PBEsol + defect scattering theory run on Os2Al3 (No. 139), oxygen displaced off-center from the aluminum lattice site, the 4e Al site (remark: not checked against measurements; spin-orbit coupling would change it) finished: residual resistivity in the dilute limit (averaged over directions) = 73.5 μΩ cm per at.%
DD-RSH-CAM run on ferroelectric LiNbO3 (No. 161), ruthenium at an interstitial site (Ru_i) finished: distance from the Ru atom to its nearest neighbour, O (charge +6) = 1.86 Å, distance from the Ru atom to its nearest neighbour, O (charge +5) = 1.90 Å, distance from the Ru atom to its nearest neighbour, O (charge 0) = 2.04 Å
LAK on r2SCAN geometries run on a-In-Zn-O (cation ratio In:Zn = 1:3), Zn atom (bonded to 3 O; to 4 O without the defect; 1.85 Å from the defect) at an O vacancy (charge 0; the missing O was bonded to 2 In and 2 Zn; nearest metals Zn at 1.6 Å, Zn at 1.8 Å, In at 1.9 Å, In at 2.8 Å and Zn at 2.9 Å) (remark: such values missed their lab check; a learned potential made the glass) finished: quadrupole coupling C_Q of ⁶⁷Zn = -19.5 MHz
HSE06 on r2SCAN+rVV10 geometries run on GaN, layered hexagonal, buckling suppressed by constraint, Gd dopant on 16.7% of cation sites, stress-free, one quasi-random Ga40Gd8N48 cell (remark: this method missed its lab check; 4f levels left out) finished: theoretical band gap (counting any defect levels) = 2.3 eV
rev-vdW-DF2 run on loss of one H atom from adsorbed CH2CH2I to the Mo(110) surface, leaving CH2CHI* and H* (remark: this method missed its lab check; the path may rise further; only an estimate, as no saddle converged; a reactant or product has no intact minimum) finished: activation barrier from the adsorbed reactant = 0.12 eV
transition-state theory on ωB97M-V//r2SCAN+rVV10 with a CCSD(T) cluster correction run on H-terminated Si(001)-(2×1), reaction Si2H6(g) + H* → Si2H5* + H2(g) (exchange with a surface group; the molecule's Si atom gives one of its own H atoms to the leaving group, and takes the surface's) at a surface Si atom, 2.36 nm² cell (remark: not checked against measurements) finished: log10 of the rate of crossing the barrier in s⁻¹ (from the gas at 1 Torr, per free site, 400 °C) = -11.0, log10 of the rate of crossing the barrier in s⁻¹ (from the gas at 1 Torr, per free site, 600 °C) = -7.6, log10 of the rate of crossing the barrier in s⁻¹ (from the gas at 1 Torr, per free site, 800 °C) = -5.4, log10 of the rate of crossing the barrier in s⁻¹ (from the gas at 1 Torr, per free site, 1000 °C) = -3.8, log10 of the rate constant of crossing the barrier in s⁻¹ (from the adsorbed state, 400 °C) = -3.5, log10 of the rate constant of crossing the barrier in s⁻¹ (from the adsorbed state, 600 °C) = 0.5
rev-vdW-DF2 run on W(C2H4)/W(110) adsorption system finished: net Bader charge on the adsorbate = -0.77 e, work function change on adsorption (one adsorbate per 1.14 nm²) = -0.76 eV, highest harmonic wavenumber of the adsorbate = 3002 cm-1
optB88-vdW//rev-vdW-DF2 run on SiBrCl3 adsorbed on Si-terminated Mo5Si3(110) (remark: the same calculation in rev-vdW-DF2 missed its lab check on binding energies) finished: harmonic free energy of adsorption at 10 Pa (200 °C) = 0.71 eV, harmonic free energy of adsorption at 10 Pa (300 °C) = 0.95 eV, harmonic free energy of adsorption at 10 Pa (400 °C) = 1.20 eV